DFT results

rev-vdW-DF2 run on InScSbI (space group P-6m2, No. 187) finished: volume = 31.3 A^3/atom